Compound	Space group	Case	Functional	Remark	Result
Heusler TiFe2Sn	Fm-3m	+1.8% shear strain between [001] and [110]	vdW-DF3-opt2	-	density of states within about 0.2 eV of the Fermi level 0.276 states/eV per atom; mean Fermi velocity 1.534 10⁵ m/s; energy relative to the unstrained cell 1.521 meV/atom; shear stress 2.009 GPa
AgMgCa	I4mm	-	PET-OMat-S (machine-learned potential)	without LO-TO splitting	highest zone-center phonon 227 cm-1
Al8CuAgW2	P312	-	DFT (r2SCAN)	-	resistivity at 300 K 128 μΩ cm
Si7Sn	I-42m	-	DFT (r2SCAN)	-	bulk modulus 88 GPa
AuPtIrTi	Pmmm	at the lattice parameters of TiIrPtNi	DFT (PBEsol)	without LO-TO splitting	highest zone-center phonon 275 cm-1
CaMgS2	P4/mmm	-	r2SCAN+D4	-	calculated band gap 2.8 eV
Pt4Si3Ge	Pm	-	DFT (r2SCAN)	-	density of states within about 0.2 eV of the Fermi level 0.223 states/eV per atom
Al4Se3S3	Cm	-	rVV10	-	volume 22 Å³/atom
Ga2La2O2Se3S	Pmc21	-	HISS	-	calculated smallest direct gap 3.117 eV
As4S5	P21	-	r2SCAN+D3(BJ)-ATM	-	formation energy -0.2 eV/atom
ScGaAl2N4	Cm	-	AM05	doubtful: it includes the strain energy of another functional's geometry	formation energy -1.3 eV/atom
Pb5S2Se2Te	R3m	ε_[0001] = +2%, uniaxial	DFT (PBEsol)	-	lowest optical phonon at the zone centre (negative if imaginary) 30.47 cm⁻¹
SnMg2Cs2Te4	C2/m	-	MS0	-	calculated smallest direct gap 1.595 eV
Mg3RbCs2H9	R-3m	ε_[11-20] = -3%, uniaxial	r2SCAN+SOC	-	calculated band gap 3.5 eV
Al5NP4	R3m	-	DFT (r2SCAN)	-	volume 18 Å³/atom
Cu4Si	I4/m	ε = +2.25% along [001], all other strain components zero	HISS	-	density of states within about 0.2 eV of the Fermi level 0.174 states/eV per atom; energy relative to the unstrained cell 3.498 meV/atom; uniaxial stress, positive in tension 4.059 GPa
CsZnP	P63/mmc	-	DFT (PBEsol)	without LO-TO splitting	highest zone-center phonon 315 cm-1
CuPdLa2	P4/mmm	-	DFT (r2SCAN)	without LO-TO splitting	highest zone-center phonon 115 cm-1
BiAsSe3	R3m	-	r2SCAN+D3(BJ)	-	lowest optical phonon at the zone centre (negative if imaginary) 29.11 cm⁻¹
NiYB2	Amm2	-	rev-vdW-DF2	-	volume 14 Å³/atom
Al2InScN4	C2/m	under an applied pressure of 2 GPa	DFT (r2SCAN)	without LO-TO splitting	highest zone-center phonon 683 cm-1
Pb3MgS2Se2	R-3m	-	TASK	-	calculated smallest direct gap 1.813 eV
Nb4Hf	R-3m	at the lattice parameters of TiNb4	hybrid DFT (HSE06)	-	calculated band gap 0.0 eV
SiSnO4	P21/c	-	DFT (r2SCAN)	-	bulk modulus 243 GPa